Simulation summary

PbCl2-type calcium fluoride
functional: DFT (LDA)
directionally averaged hole effective mass (harmonic mean): 2.216 m_0

In$_{2}$Ga$_{4}$P$_{5}$As in Cm, No. 8, -3.6% [100] uniaxial strain
functional: PBE+D3(BJ)
directionally averaged hole effective mass (harmonic mean): 0.234 m_0

Al5InGa2Sb2As6 in Pm, +2% uniaxial strain along [010]
functional: DFT-PBE
directionally averaged hole effective mass (harmonic mean): 0.310 m_0

BaPbO$_{2}$ in P4/mmm, No. 123
functional: DFT-PBE
directionally averaged hole effective mass (harmonic mean): 0.209 m_0
G$_{VRH}$: 38.51 GPa
Young's modulus (Voigt–Reuss–Hill average): 99.04 GPa
elastic stiffness coefficient c$_{11}$: 123.7 GPa
elastic stiffness coefficient c$_{12}$: 56.97 GPa

Mg$_{2}$HgZn$_{3}$Te$_{6}$ in P3m1, No. 156
functional: DFT (LDA)
directionally averaged hole effective mass (harmonic mean): 0.203 m_0

GeSc$_{4}$Te$_{7}$ in P$\bar{3}$m1, No. 164
functional: DFT (LDA)
directionally averaged hole effective mass (harmonic mean): 0.393 m_0

InSc$_{5}$N$_{6}$ in R3, No. 146, using the InGa$_{5}$N$_{6}$ cell parameters
functional: DFT-PBE
directionally averaged hole effective mass (harmonic mean): 3.936 m_0

gamma-copper iodide, under biaxial strain of -2% in the (111) plane
functional: RPBE+U
directionally averaged hole effective mass (harmonic mean): 0.524 m_0
strain energy: 4.656 meV per atom
mean biaxial stress (tension positive): -1.192 GPa
expt.: unstrained CuI (F-43m): hole mass 1.4 m_e (from emission band temperature shift, exciton-electron collision emission)